Simulation summary

crystal & case & functional & remark & result \\
\hline
amorphous SiO₂ with OSiMe3 and OH coverages of 2.1 and 2.1 nm⁻² respectively & recoil ejection of Si(OH)2 from the surface, whole Si(OH)₂ group kicked along the outward surface normal, 2 Si–O bonds to the surface, group's Si atom 4.83 Å below the topmost atom, 1.45 nm² cell, 0 K & HSE06 on r2SCAN geometries & not checked against measurements; a learned potential made the glass & unrelaxed binding energy of Si(OH)₂ (cost of removal as a neutral unit, all atoms fixed) 10.55 eV \\
chlorinated monoclinic HfO₂(-111) with 2.3 terminal and 6.9 bridging Cl per nm² & recoil ejection of Cl from the surface, kicked atom Cl, the highest in the slab, with 1 Cl-Hf bond to the surface, launched at 50° to the outward surface normal, azimuth random among open directions, cell area 1.31 nm², 0 K & PBEsol on r2SCAN geometries & not checked against measurements & energy required to fully detach neutral Cl without re-optimisation of any atomic positions 5.28 eV \\